r²SCAN run on amorphous InGaZnO4 of low density (5.24 g/cm³), O atom (bonded to 3 Zn; 2.94 Å from the defect) at an O vacancy holding one H (charge -1; as H on metal; the missing O was bonded to 1 In, 1 Ga and 1 Zn; nearest metals Ga at 1.8 Å, Zn at 2.1 Å, In at 2.3 Å, Zn at 2.9 Å and Zn at 3.2 Å) (remark: not checked against measurements; a learned potential made the glass; it may ionize in a larger cell; metals trap two of the electrons, and in HSE06 such forms are almost never as stable as charge +1; without the cell's charged background, about 0.2 eV higher per unit of positive charge; with the core hole its sign may differ) finished: initial-state O 1s binding-energy shift (relative to its element's mean in the defect-free film) = -0.28 eV, initial-state O 1s binding-energy shift (relative to the same atom without the defect) = 0.15 eV